Computed values

Crystal; Space group; Case; Theory; Remark; Result
amorphous Ga2O3; -; "Ga atom (bonded to 4 O; 2.44 Å from the defect) at interstitial H (charge -1; as a hydroxyl; nearest metals Ga at 2.4 Å, Ga at 2.5 Å, Ga at 2.6 Å, Ga at 2.6 Å and Ga at 2.9 Å)"; r2SCAN; "not checked against measurements; a learned potential made the glass; metals trap two of the electrons; includes a lasting rearrangement of the glass; without the cell's charged background, about 0.2 eV higher per unit of positive charge; with the core hole its sign may differ"; "initial-state Ga 1s binding energy relative to the average for gallium in the defect-free film 0.02 eV; initial-state gallium 1s core-electron binding energy minus that of the same atom without the defect 0.07 eV"
bulk MnCl2; R-3m; etch reaction MnCl2(s) + 2 CH3SH(g) → Mn(SCH3)2(g) + 2 HCl(g); HSE06-D3(BJ)//r2SCAN+rVV10; only r2SCAN+rVV10 has a lab check's verdict; energy of the overall reaction per atom removed 3.88 eV
4H-SiC; P63mc; Sc on Si's site next to Si on C's site, 4H polytype, charge +3, on the Si site with 4 C at 1.88 to 1.89 Å and the C site with 4 Si at 1.89 Å, atom: C with 5 Si at 1.91 to 2.00 Å, 1.9 Å from the defect; HSE06 ΔSCF on r2SCAN geometries; such values missed their lab check; "C 1s binding energy shift with respect to the corresponding site in the pristine bulk 2.11 eV; C 1s core-level shift with respect to the site-averaged pristine bulk value 2.13 eV"
SiO₂ (amorphous, OH surface density 4.1/nm²); -; "etch step (*O)2SiF2 + Cl2(g) → (*O)SiClF2 + *OCl (Cl2 breaking the Si-O back bond; once the site has reacted with 1 HF), at the Si that starts bonded to F at 1.57, F at 1.58, O at 1.60 and O at 1.61 Å, whose 1.60 Å bond breaks, 1.45 nm² cell"; r2SCAN+rVV10; "one patch of a glass that a learned potential made; one site of one small amorphous model; the surface is metastable, as it has a lower form"; "vacuum-aligned HOMO level of the starting slab -8.03 eV; E_LUMO (slab, before reaction, vs. vacuum) -1.70 eV; change in surface-normal dipole per cell with products adsorbed vs. the pre-reaction surface (outward positive) -0.07 e Å"